Compound & Case & Method & Remark & Energy of the transition state less that on the clean surface, both relative to the gas [eV] \\
\hline
the reaction SiH3Cl* → SiH2Cl* + H* on Ni/Si-terminated NiSi(111) precovered with 7.8 Ni per nm² & 1.16 nm² cell & RPBE//rev-vdW-DF2 & the saddle is mainly another motion than the bond's breaking; it binds differently on the clean surface; the clean surface's value is doubtful & -0.98 \\
reaction Rh(acac)(cod)* → Rh(cod)* + acac* on Rh(111) precovered with 23.5 B per nm² & 1.57 nm² cell, acac: acetylacetonate, cod: 1,5-cyclooctadiene & RPBE//rev-vdW-DF2 & the layer has a lower arrangement that the search missed; the barrier may be far too high, as the path may not begin at the reactant's lowest pose; the saddle has no imaginary mode on a rigid slab; the surface itself rearranges; the search may have missed a lower arrangement of the layer; DFT didn't follow the whole path; the saddle is mainly another motion than the bond's breaking; it binds differently on the clean surface; the clean surface's value is doubtful & -0.39 \\